compound; symmetry; case; functional; remark; result; lab value
NaKCl₂; P4/mmm, no. 123; -; MACE-MPA-0 (machine-learned potential); -; bulk modulus 17 GPa; -
Pt; Fm3̄m, no. 225; neutral single vacancy (Va_Pt), supercell size: 27 atoms, reference: pure elements; GFN1-xTB (tight binding); -; E_form -0.32 eV; Pt (Fm-3m): vacancy formation energy 1.4 eV (quenched-in resistivity)
ScInAlN₃; P3m1, no. 156; -; GGA-PBEsol; -; "softest optical mode frequency at q = 0 (negative if unstable) 131.1 cm^-1; mean clamped-ion dielectric constant 8.187; directionally averaged long-wavelength refractive index 2.861; signed birefringence (n_ε − n_ω) -0.011"; -
MoTe₄Br; -; freestanding sheet; GGA-PBEsol; -; "calculated largest spacing between adjacent energy levels near the Fermi level 0.961 eV; calculated HOMO-LUMO gap 0.961 eV"; -
h-MgO(112̄0); -; 5.3 Å thick film; GGA-PBE; -; CBM depth below vacuum 2.39 eV; MgO (Fm-3m): electron affinity 1.2 eV
Li₄WO₄(1 0 1); I4/m, no. 87; 11.6 Å thick film; GGA-PBEsol; -; "nearest-neighbor distance averaged over all atoms 1.908 Å; slab thickness between the outermost nuclei 10.73 Å; minimum atomic pair distance r_min 1.866 Å"; -
BiSi2NbO8; I-4m2; P substituting for O (2-fold site), 1 in 24; GGA-PBE; doubtful: it includes the strain energy of another functional's geometry; substitution energy E_sub 6.11 eV; -
ScAl₃O₆(101̄0); P3̄m1, no. 164; 8.2 Å thick film; GGA-PBEsol; -; calculated E_gap 3.11 eV; -
WMo7N8; Cm; neutral Mo vacancy (site 5 of 5), 32-atom cell; r²SCAN; -; "mean outward relaxation of the nearest neighbours around the defect 0.000 Å; maximum change in position of a host atom 0.136 Å"; -
Mg₂SnBr₆; C2/m, no. 12; -; PBE0@PBE; -; calculated E_gap 4.08 eV; -
PbSiGe₂(112̄0); R3m, no. 160; 4.2 Å thick film; GGA-PBE; -; CBM depth below vacuum 4.13 eV; -
In2GaP3; P3m1; (11-20) surface, 4.1 Å film; r²SCAN; -; CBM depth below vacuum 3.56 eV; -
Y₂O₂Te; I4/mmm, no. 139; -; SevenNet-0 (machine-learned potential); -; V/N 19.7 A^3/atom; -
MgZnO2; P4/mmm; (110) surface, 8.5 Å film; DFT-LDA; -; CBM depth below vacuum 3.02 eV; -
TaC; P63mc; (10-10) surface, 14.7 Å film; GGA-PBEsol; -; surface energy σ 2.27 J/m2; TaC (phase not stated): mean surface energy 1.29 J/m² (1373 K)
Nb₂CS₂; R3̄m, no. 166; -; optB88-vdW; -; near-Fermi-level density of states (DOS, window half-width ≈ 0.2 eV) 0.298 states/eV per atom; -
RuIrSi₄(112̄0); R3̄m, no. 166; 7.6 Å thick film; GGA-PBEsol; -; workfunction 4.89 eV; -
GaSe; P6̄m2, no. 187; In at the Ga position (In_Ga) (site 1 of 2), sublattice concentration 1/16; PBE+D3(BJ); -; "cell parameter a 3.792 Å; unit-cell parameter c 15.92 Å; average bond length at the dopant site (4 nearest neighbors) 2.612 Å; relative change in volume per atom 1.206 %"; -
TaWSi₄(1 0 0); Cmmm, no. 65; 9.1 Å thick film; vdW-DF-C09; doubtful: it includes the strain energy of another functional's geometry; surface energy σ 2.74 J/m2; -
YGaAlN₃; Cc, no. 9; -; GGA-PBE; -; mean clamped-ion dielectric constant 5.855; -
CeNi₂GaAs(1 0 0); I4mm, no. 107; 6.1 Å thick film; GGA-PBEsol; -; workfunction 3.91 eV; -
ZrTiO4; I-4m2; neutral Ti vacancy, 30-atom cell; GGA-PBE; -; "mean outward relaxation of the nearest neighbours around the defect 0.201 Å; maximum change in position of a host atom 0.840 Å"; -
Ga5AlN6; P31m; (10-10) surface, 14.3 Å film; PET-OMAD-S+D3(BJ) (machine-learned potential); -; surface energy σ 2.28 J/m2; -
Ge2SbGaTe5; P3m1; Mg substituting for Ga, 1 in 4; rev-vdW-DF2; -; substitution energy E_sub -1.10 eV; -